Calculated properties

atomic O adsorbed on α-cristobalite SiO2(101) with 4.9 single silanols per nm², coverage 0.61 per nm², reacted: O2H (with OH from the surface, on Si) by HSE06-D3//r2SCAN+rVV10 (remark: the same calculation in r2SCAN+rVV10 missed its lab check; other products may be lower) -> energy of reactive adsorption from the gas phase, negative for exothermic adsorption -1.70 eV
MoO2Cl2 adsorbed on bare AlN(10-10), coverage 1.08 per nm², reacted: split into MoO2Cl (on Al and N) and Cl (on Al), 1 Mo-Cl bond opened by r2SCAN+rVV10 (remark: not checked against measurements; other products may be lower) -> energy of reactive adsorption from the gas phase, negative for exothermic adsorption -4.87 eV
Si(100)-(2×1) with one OH and one H on each dimer (OH all on the same side of the row) and adsorbed HCHO, coverage 0.85 per nm², reacted: its O on 1 Si, its C on 1 Si, inserted into a surface bond, and in the surface 1 Si-Si bond opened by ωB97M-V//r2SCAN+rVV10 (remark: not checked against measurements; other products may be lower) -> energy of reactive adsorption from the gas phase, negative for exothermic adsorption -2.10 eV
WF6/Ti(0001), clean surface, coverage 0.84 per nm², reacted: split into WF2 (on Ti) and 4 × F (on Ti), 4 W-F bonds opened by r2SCAN+rVV10 (remark: this method missed its lab check; the slab's magnetism is unchecked; the slab's magnetism is probably much exaggerated; other products may be lower) -> energy of reactive adsorption from the gas phase, negative for exothermic adsorption -10.63 eV
AlMe2Cl adsorbed on bare Cu2O(111), coverage 0.81 per nm², reacted: split into AlCH3Cl (on Cu and O) and CH3O (with O from the surface, unbound), 1 Al-C bond opened by r2SCAN+rVV10 (remark: not checked against measurements; counts from the monomer, though the vapour can be largely dimers; the surface is metastable, as it has a lower form; other products may be lower) -> energy of reactive adsorption from the gas phase, negative for exothermic adsorption -3.92 eV
Si2H6 on a clean germanium (100) surface, p(2×2) reconstruction with asymmetric (buckled) dimers, coverage 0.78 per nm², reacted: split into 2 × SiH3 (on Ge), 1 Si-Si bond opened by HSE06-D3//r2SCAN+rVV10 (remark: the same calculation in r2SCAN+rVV10 missed its lab check; other products may be lower) -> energy of reactive adsorption from the gas phase, negative for exothermic adsorption -2.14 eV
CF2 on O-precovered Ir(111) (quarter monolayer, fcc hollows, 2×2 periodicity), coverage 0.98 per nm², reacted: split into CF (on Ir and O) and F (on Ir), 1 C-F bond opened by rev-vdW-DF2 (remark: not checked against measurements; other products may be lower) -> energy of reactive adsorption from the gas phase, negative for exothermic adsorption -3.32 eV
CF3 adsorption complex on Si0.5Ge0.5(100)-(2x1) at an hydrogen coverage of one atom per dimer atom, coverage 0.82 per nm², reacted: CHF3 (with H from the surface, unbound) by RPBE-D3//r2SCAN+rVV10 (remark: not checked against measurements; one random arrangement of the alloy; other products may be lower) -> energy of reactive adsorption from the gas phase, negative for exothermic adsorption -1.70 eV
SiCl4 on fluorinated cubic bixbyite In2O3(111) with F_br at 3.4 nm⁻², coverage 0.56 per nm², reacted: split into SiCl3 (on In and O) and Cl (on In), 1 Si-Cl bond opened by r2SCAN+rVV10 (remark: not checked against measurements; other products may be lower) -> energy of reactive adsorption from the gas phase, negative for exothermic adsorption -1.98 eV
HBr adsorbed on the clean In0.5Ga0.5As(110) surface, coverage 0.69 per nm², reacted: split into Br (on In) and H (on As), 1 Br-H bond opened by rev-vdW-DF2//r2SCAN+rVV10 (remark: the same calculation in r2SCAN+rVV10 missed its lab check; the alloy is an ordered stand-in; other products may be lower) -> energy of reactive adsorption from the gas phase, negative for exothermic adsorption -1.17 eV
PH3/Ni(111), clean surface, coverage 1.20 per nm², reacted: split into PH (on Ni) and 2 × H (on Ni), 2 P-H bonds opened by r2SCAN+rVV10 (remark: this method missed its lab check; other products may be lower) -> energy of reactive adsorption from the gas phase, negative for exothermic adsorption -2.72 eV
SiH2I2 adsorbed on Mo(110), with half a layer of O in threefold hollows (2×1), coverage 0.89 per nm², reacted: split into SiH2 (on O) and 2 × I (on Mo), 2 I-Si bonds opened by rev-vdW-DF2 (remark: not checked against measurements; other products may be lower) -> energy of reactive adsorption from the gas phase, negative for exothermic adsorption -2.79 eV